Simulation summary

transition-state theory on PBE0-D3(BJ)//ωB97M-V run on gas-phase reaction V(OtBu)4 → V(OH)(OtBu)3 + Me2C=CH2 (remark: not checked against measurements) finished: log10 k_uni (s⁻¹) in the high-pressure limit at 200 °C = -11.0, log10 k_uni (s⁻¹) in the high-pressure limit at 300 °C = -6.6, log10 k_uni (s⁻¹) in the high-pressure limit at 400 °C = -3.4
transition-state theory on r2SCAN-D4//PBE0-D3(BJ) run on gas-phase reaction SiH3(NMe2) → SiH4 + MeN=CH2 (remark: not checked against measurements) finished: log10 k_uni (s⁻¹) in the high-pressure limit at 200 °C = -20.9, log10 k_uni (s⁻¹) in the high-pressure limit at 300 °C = -14.9, log10 k_uni (s⁻¹) in the high-pressure limit at 400 °C = -10.7
transition-state theory on ωB97M(2)//PBE0-D3(BJ) run on gas-phase reaction Ag(OEt) → AgH + MeCHO (remark: not checked against measurements) finished: log10 k_uni (s⁻¹) in the high-pressure limit at 200 °C = 0.9, log10 k_uni (s⁻¹) in the high-pressure limit at 300 °C = 3.1, log10 k_uni (s⁻¹) in the high-pressure limit at 400 °C = 4.7
transition-state theory on CCSD(T)//PBE0-D3(BJ) run on gas-phase reaction Ta(vinyl)Cl4 → TaHCl4 + C2H2 (remark: not checked against measurements; the saddle lies below the separated products) finished: log10 k_uni (s⁻¹) in the high-pressure limit at 200 °C = -5.4, log10 k_uni (s⁻¹) in the high-pressure limit at 300 °C = -2.1, log10 k_uni (s⁻¹) in the high-pressure limit at 400 °C = 0.2
transition-state theory on ωB97M(2)//PBE0-D3(BJ) run on gas-phase reaction Ti(C5Me5)(OiPr)3 → Ti(C5Me5)(OH)(OiPr)2 + propene (remark: not checked against measurements) finished: log10 k_uni (s⁻¹) in the high-pressure limit at 200 °C = -14.5, log10 k_uni (s⁻¹) in the high-pressure limit at 300 °C = -9.6, log10 k_uni (s⁻¹) in the high-pressure limit at 400 °C = -6.1
transition-state theory on r2SCAN-D4//PBE0-D3(BJ) run on gas-phase reaction SnH3(NHMe) → SnH2 + MeNH2 (remark: not checked against measurements) finished: log10 k_uni (s⁻¹) in the high-pressure limit at 200 °C = -6.1, log10 k_uni (s⁻¹) in the high-pressure limit at 300 °C = -2.7, log10 k_uni (s⁻¹) in the high-pressure limit at 400 °C = -0.3
transition-state theory on ωB97M(2)//PBE0-D3(BJ) run on the gas-phase reaction Sb(OEt)3 → SbH(OEt)2 + MeCHO (remark: not checked against measurements) finished: log10 k_uni (s⁻¹) in the high-pressure limit at 200 °C = -8.2, log10 k_uni (s⁻¹) in the high-pressure limit at 300 °C = -4.5, log10 k_uni (s⁻¹) in the high-pressure limit at 400 °C = -1.9
transition-state theory on r2SCAN-D4//PBE0-D3(BJ) run on gas-phase reaction SiMe3(vinyl) → SiHMe3 + C2H2 (remark: not checked against measurements) finished: log10 k_uni (s⁻¹) in the high-pressure limit at 200 °C = -25.0, log10 k_uni (s⁻¹) in the high-pressure limit at 300 °C = -18.2, log10 k_uni (s⁻¹) in the high-pressure limit at 400 °C = -13.4
transition-state theory on r2SCAN-D4//PBE0-D3(BJ) run on gas-phase reaction MoHCl3(thf)2 → MoCl2(thf)2 + HCl, thf: tetrahydrofuran (remark: not checked against measurements; the products need a change of spin) finished: log10 k_uni (s⁻¹) in the high-pressure limit at 200 °C = -10.2, log10 k_uni (s⁻¹) in the high-pressure limit at 300 °C = -6.0, log10 k_uni (s⁻¹) in the high-pressure limit at 400 °C = -3.0
transition-state theory on ωB97M(2)//PBE0-D3(BJ) run on gas-phase reaction SnH3(NHtBu) → SnH2 + tBuNH2 (remark: not checked against measurements) finished: log10 k_uni (s⁻¹) in the high-pressure limit at 200 °C = -8.8, log10 k_uni (s⁻¹) in the high-pressure limit at 300 °C = -5.0, log10 k_uni (s⁻¹) in the high-pressure limit at 400 °C = -2.2
transition-state theory on ωB97M-V//PBE0-D3(BJ) run on gas-phase reaction ZnH(OMe) → Zn + MeOH (remark: not checked against measurements) finished: log10 k_uni (s⁻¹) in the high-pressure limit at 200 °C = -15.6, log10 k_uni (s⁻¹) in the high-pressure limit at 300 °C = -10.5, log10 k_uni (s⁻¹) in the high-pressure limit at 400 °C = -6.8
transition-state theory on ωB97M(2)//PBE0-D3(BJ) run on the gas-phase reaction SnH3(OEt) → SnH4 + MeCHO (remark: not checked against measurements) finished: log10 k_uni (s⁻¹) in the high-pressure limit at 200 °C = -11.3, log10 k_uni (s⁻¹) in the high-pressure limit at 300 °C = -6.9, log10 k_uni (s⁻¹) in the high-pressure limit at 400 °C = -3.9